Simulation summary

Within DFT-r2SCAN, RhMgLa2O6 in P21/c is found to have a square root of the per-axis mean-square displacement (MSD) of La at 298 K of 0.074 Å, a square root of the per-axis mean-square displacement (MSD) of Mg at 298 K of 0.067 Å, a square root of the per-axis mean-square displacement (MSD) of Rh at 298 K of 0.053 Å and a square root of the per-axis mean-square displacement (MSD) of O at 298 K of 0.084 Å.

Within DFT-r2SCAN, L12-ordered Au3Cu is found to have a square root of the per-axis mean-square displacement (MSD) of Cu at 298 K of 0.118 Å and a square root of the per-axis mean-square displacement (MSD) of Au at 298 K of 0.098 Å.

Within DFT-r2SCAN, MnCuSbS4 in Imma is found to have a square root of the per-axis mean-square displacement (MSD) of Cu at 298 K of 0.116 Å, a square root of the per-axis mean-square displacement (MSD) of Mn at 298 K of 0.099 Å, a square root of the per-axis mean-square displacement (MSD) of Sb at 298 K of 0.094 Å and a square root of the per-axis mean-square displacement (MSD) of S at 298 K of 0.098 Å.

LiKSe in P4/nmm was studied in DFT-r2SCAN, where its square root of the per-axis mean-square displacement (MSD) of K at 298 K equals 0.139 Å, its square root of the per-axis mean-square displacement (MSD) of Li at 298 K equals 0.139 Å and its square root of the per-axis mean-square displacement (MSD) of Se at 298 K equals 0.112 Å.

ZnCs3Cl5 in I4/mcm was studied in r2SCAN+rVV10, where its square root of the per-axis mean-square displacement (MSD) of Cs at 298 K equals 0.163 Å, its square root of the per-axis mean-square displacement (MSD) of Zn at 298 K equals 0.148 Å and its square root of the per-axis mean-square displacement (MSD) of Cl at 298 K equals 0.175 Å.

Within DFT-r2SCAN, ZrBa6O8 in Fm-3m is found to have a square root of the per-axis mean-square displacement (MSD) of Ba at 298 K of 0.106 Å, a square root of the per-axis mean-square displacement (MSD) of Zr at 298 K of 0.068 Å and a square root of the per-axis mean-square displacement (MSD) of O at 298 K of 0.098 Å.

Ga2BaO4 in P63 was studied in DFT-r2SCAN, where its square root of the per-axis mean-square displacement (MSD) of Ba at 298 K equals 0.097 Å, its square root of the per-axis mean-square displacement (MSD) of Ga at 298 K equals 0.080 Å and its square root of the per-axis mean-square displacement (MSD) of O at 298 K equals 0.114 Å.

MnCaRb2F6 in Fm-3m was studied in r2SCAN+U, where its square root of the per-axis mean-square displacement (MSD) of Rb at 298 K equals 0.134 Å, its square root of the per-axis mean-square displacement (MSD) of Ca at 298 K equals 0.083 Å, its square root of the per-axis mean-square displacement (MSD) of Mn at 298 K equals 0.083 Å and its square root of the per-axis mean-square displacement (MSD) of F at 298 K equals 0.155 Å.

MgZr3N in Pm-3m was studied in DFT-r2SCAN, where its square root of the per-axis mean-square displacement (MSD) of Mg at 298 K equals 0.081 Å, its square root of the per-axis mean-square displacement (MSD) of Zr at 298 K equals 0.076 Å and its square root of the per-axis mean-square displacement (MSD) of N at 298 K equals 0.071 Å.

Within DFT-r2SCAN, Ca3BO3P in P63/mmc is found to have a square root of the per-axis mean-square displacement (MSD) of Ca at 298 K of 0.089 Å, a square root of the per-axis mean-square displacement (MSD) of B at 298 K of 0.075 Å, a square root of the per-axis mean-square displacement (MSD) of P at 298 K of 0.095 Å and a square root of the per-axis mean-square displacement (MSD) of O at 298 K of 0.092 Å.

Within DFT-r2SCAN, Ga2SnO4 in Ama2 is found to have a square root of the per-axis mean-square displacement (MSD) of Ga at 298 K of 0.090 Å, a square root of the per-axis mean-square displacement (MSD) of Sn at 298 K of 0.104 Å and a square root of the per-axis mean-square displacement (MSD) of O at 298 K of 0.115 Å.

Within r2SCAN+U, Na2Mn(SO4)2·2H2O in P21/c is found to have a square root of the per-axis mean-square displacement (MSD) of Na at 298 K of 0.167 Å, a square root of the per-axis mean-square displacement (MSD) of Mn at 298 K of 0.109 Å, a square root of the per-axis mean-square displacement (MSD) of H at 298 K of 0.168 Å, a square root of the per-axis mean-square displacement (MSD) of S at 298 K of 0.097 Å and a square root of the per-axis mean-square displacement (MSD) of O at 298 K of 0.124 Å.

Within DFT-r2SCAN, CoYSi2 in Cmcm is found to have a square root of the per-axis mean-square displacement (MSD) of Y at 298 K of 0.072 Å, a square root of the per-axis mean-square displacement (MSD) of Co at 298 K of 0.077 Å and a square root of the per-axis mean-square displacement (MSD) of Si at 298 K of 0.081 Å.

Within DFT-r2SCAN, RhSn2 in Cmce is found to have a square root of the per-axis mean-square displacement (MSD) of Rh at 298 K of 0.077 Å and a square root of the per-axis mean-square displacement (MSD) of Sn at 298 K of 0.079 Å.

Within DFT-r2SCAN, orthorhombic CoTe2 in Pnnm is found to have a square root of the per-axis mean-square displacement (MSD) of Co at 298 K of 0.078 Å and a square root of the per-axis mean-square displacement (MSD) of Te at 298 K of 0.078 Å.

V2P4S13 in P-1 was studied in r2SCAN+rVV10, where its square root of the per-axis mean-square displacement (MSD) of V at 298 K equals 0.117 Å, its square root of the per-axis mean-square displacement (MSD) of P at 298 K equals 0.123 Å and its square root of the per-axis mean-square displacement (MSD) of S at 298 K equals 0.142 Å.

Li2SO4·H2O in P21 was studied in DFT-r2SCAN, where its square root of the per-axis mean-square displacement (MSD) of Li at 298 K equals 0.129 Å, its square root of the per-axis mean-square displacement (MSD) of H at 298 K equals 0.226 Å, its square root of the per-axis mean-square displacement (MSD) of S at 298 K equals 0.099 Å and its square root of the per-axis mean-square displacement (MSD) of O at 298 K equals 0.136 Å.

Within DFT-r2SCAN, SrCaYRuO6 in Pc is found to have a square root of the per-axis mean-square displacement (MSD) of Sr at 298 K of 0.083 Å, a square root of the per-axis mean-square displacement (MSD) of Ca at 298 K of 0.091 Å, a square root of the per-axis mean-square displacement (MSD) of Y at 298 K of 0.064 Å, a square root of the per-axis mean-square displacement (MSD) of Ru at 298 K of 0.054 Å and a square root of the per-axis mean-square displacement (MSD) of O at 298 K of 0.087 Å.

Re3Cs3S4I4 in Fm-3m was studied in r2SCAN+rVV10, where its square root of the per-axis mean-square displacement (MSD) of Cs at 298 K equals 0.183 Å, its square root of the per-axis mean-square displacement (MSD) of Re at 298 K equals 0.112 Å, its square root of the per-axis mean-square displacement (MSD) of S at 298 K equals 0.130 Å and its square root of the per-axis mean-square displacement (MSD) of I at 298 K equals 0.168 Å.

Within DFT-r2SCAN, ZnScInS4 in Imma is found to have a square root of the per-axis mean-square displacement (MSD) of Zn at 298 K of 0.102 Å, a square root of the per-axis mean-square displacement (MSD) of Sc at 298 K of 0.096 Å, a square root of the per-axis mean-square displacement (MSD) of In at 298 K of 0.102 Å and a square root of the per-axis mean-square displacement (MSD) of S at 298 K of 0.091 Å.

Sn2K2Se5 in C2/c was studied in r2SCAN+rVV10, where its square root of the per-axis mean-square displacement (MSD) of K at 298 K equals 0.173 Å, its square root of the per-axis mean-square displacement (MSD) of Sn at 298 K equals 0.122 Å and its square root of the per-axis mean-square displacement (MSD) of Se at 298 K equals 0.138 Å.

Within DFT-r2SCAN, BeAs2 in C2/c is found to have a square root of the per-axis mean-square displacement (MSD) of Be at 298 K of 0.090 Å and a square root of the per-axis mean-square displacement (MSD) of As at 298 K of 0.077 Å.

Within r2SCAN+rVV10, LaO in Fddd is found to have a square root of the per-axis mean-square displacement (MSD) of La at 298 K of 0.089 Å and a square root of the per-axis mean-square displacement (MSD) of O at 298 K of 0.100 Å.

Within DFT-r2SCAN, WC-type NbN in P-6m2 is found to have a square root of the per-axis mean-square displacement (MSD) of Nb at 298 K of 0.039 Å and a square root of the per-axis mean-square displacement (MSD) of N at 298 K of 0.056 Å.

VAgO3 in R-3 was studied in DFT-r2SCAN, where its square root of the per-axis mean-square displacement (MSD) of Ag at 298 K equals 0.118 Å, its square root of the per-axis mean-square displacement (MSD) of V at 298 K equals 0.093 Å and its square root of the per-axis mean-square displacement (MSD) of O at 298 K equals 0.108 Å.

Within DFT-r2SCAN, MnLiAs in P4/nmm is found to have a square root of the per-axis mean-square displacement (MSD) of Li at 298 K of 0.130 Å, a square root of the per-axis mean-square displacement (MSD) of Mn at 298 K of 0.094 Å and a square root of the per-axis mean-square displacement (MSD) of As at 298 K of 0.089 Å.

Within r2SCAN+U, RhGaCoO4 in P4122 is found to have a square root of the per-axis mean-square displacement (MSD) of Co at 298 K of 0.068 Å, a square root of the per-axis mean-square displacement (MSD) of Ga at 298 K of 0.062 Å, a square root of the per-axis mean-square displacement (MSD) of Rh at 298 K of 0.052 Å and a square root of the per-axis mean-square displacement (MSD) of O at 298 K of 0.067 Å.

Ba2H2Se in P-3m1 was studied in r2SCAN+rVV10, where its square root of the per-axis mean-square displacement (MSD) of Ba at 298 K equals 0.106 Å, its square root of the per-axis mean-square displacement (MSD) of H at 298 K equals 0.181 Å and its square root of the per-axis mean-square displacement (MSD) of Se at 298 K equals 0.109 Å.

SnSc3B in Pm-3m was studied in DFT-r2SCAN, where its square root of the per-axis mean-square displacement (MSD) of Sc at 298 K equals 0.080 Å, its square root of the per-axis mean-square displacement (MSD) of Sn at 298 K equals 0.083 Å and its square root of the per-axis mean-square displacement (MSD) of B at 298 K equals 0.070 Å.

BiBa3NaO6 in R-3c was studied in DFT-r2SCAN, where its square root of the per-axis mean-square displacement (MSD) of Na at 298 K equals 0.112 Å, its square root of the per-axis mean-square displacement (MSD) of Ba at 298 K equals 0.085 Å, its square root of the per-axis mean-square displacement (MSD) of Bi at 298 K equals 0.065 Å and its square root of the per-axis mean-square displacement (MSD) of O at 298 K equals 0.100 Å.

Within DFT-r2SCAN, Cu2GdO4 in C2/c is found to have a square root of the per-axis mean-square displacement (MSD) of Gd at 298 K of 0.064 Å, a square root of the per-axis mean-square displacement (MSD) of Cu at 298 K of 0.066 Å and a square root of the per-axis mean-square displacement (MSD) of O at 298 K of 0.076 Å.

Within DFT-r2SCAN, GaPdZnO4 in C2/m is found to have a square root of the per-axis mean-square displacement (MSD) of Zn at 298 K of 0.078 Å, a square root of the per-axis mean-square displacement (MSD) of Pd at 298 K of 0.061 Å, a square root of the per-axis mean-square displacement (MSD) of Ga at 298 K of 0.071 Å and a square root of the per-axis mean-square displacement (MSD) of O at 298 K of 0.078 Å.